| formula | system | method | remark | enthalpy at 298 K relative to the separated reactants [kJ/mol] |
|---|---|---|---|---|
| reactant complex of the gas-phase protolysis Sc(Me-amd)3 + H2O2 → Sc(Me-amd)2(OOH) + HMe-amd | singlet; HMe-amd: N,N'-dimethylacetamidine, Me-amd: N,N'-dimethylacetamidinate | ωB97M-V//ωB97X-D3(BJ) | not checked against measurements | -60.0 |
| entrance-channel complex of the gas-phase PtF$_6$ + SiH$_2$Cl$_2$ → PtHF$_5$ + SiHCl$_2$F exchange reaction | triplet state | PW6B95-D3(BJ)//ωB97X-D3(BJ) | not checked against measurements; strong spin-orbit coupling is left out | -15.9 |
| an intermediate of the gas-phase protolysis Rh(hfac)(CO)2 + (CH3)2NNH2 → Rh(CH3N(CH3)NH)(CO)2 + Hhfac | singlet, whose only reacting bonds are the old H-N and the new Rh-N; Hhfac: hexafluoroacetylacetone (enol), hfac: hexafluoroacetylacetonate | PW6B95-D3(BJ)//ωB97X-D3(BJ) | not checked against measurements | 6.7 |
| pre-reaction complex of the gas-phase protolysis Ti(CH$_3$O)$_3$Cl + CH$_3$OH → Ti(CH$_3$O)$_4$ + HCl | singlet spin state | r2SCAN-D4//ωB97X-D3(BJ) | not checked against measurements | -43.5 |
| product complex of the gas-phase abstraction Co(acac)2 + O → Co(CH3C(O)CHC(CH2)O)(acac) + OH | sextet; acac: acetylacetonate | PBE0-D3(BJ)//ωB97X-D3(BJ) | not checked against measurements | -173.5 |
| exit-channel complex of the gas-phase Ta(CH$_3$O)$_5$ + Si$_2$H$_6$ → Ta(CH$_3$O)$_4$(SiH$_3$) + SiH$_3$OCH$_3$ silylation | singlet spin state | ωB97M-V//ωB97X-D3(BJ) | not checked against measurements | -13.2 |
| reactant complex of the gas-phase protolysis MoCp2Cl2 + HCl → MoCpCl3 + CpH | singlet spin state | PW6B95-D3(BJ)//ωB97X-D3(BJ) | not checked against measurements | -41.6 |
| the reactant complex of the gas-phase oxidative addition NiCl2 + SiH2Cl2 → Ni(SiH2Cl)Cl3 | triplet | r2SCAN-D4//ωB97X-D3(BJ) | not checked against measurements | -38.3 |
| intermediate in the gas-phase protonolysis reaction RhClF₅ + HCl → RhCl₂F₄ + HF | quartet, whose only reacting bonds are the old Rh-F and the new H-F, off the path | PW6B95-D3(BJ)//ωB97X-D3(BJ) | not checked against measurements | -101.1 |
| reactant complex of the gas-phase protolysis Ir(acac)(CO)2 + CH3CH(CH3)OH → Ir(CH3CH(CH3)O)(CO)2 + Hacac | singlet; Hacac: acetylacetone (enol), acac: acetylacetonate | ωB97M-V//ωB97X-D3(BJ) | not checked against measurements | -25.2 |
| reactant complex of the gas-phase abstraction Rh(MeCp)(chd) + Br → Rh(cyclo[CH2CHCHCHCHCH])(MeCp) + HBr | doublet; chd: 1,3-cyclohexadiene | r2SCAN-D4//ωB97X-D3(BJ) | not checked against measurements | -142.9 |
| the product complex of the gas-phase ligand exchange HfF4 + In(CH3)3 → Hf(CH3)F3 + In(CH3)2F | singlet | r2SCAN-D4//ωB97X-D3(BJ) | not checked against measurements | -79.6 |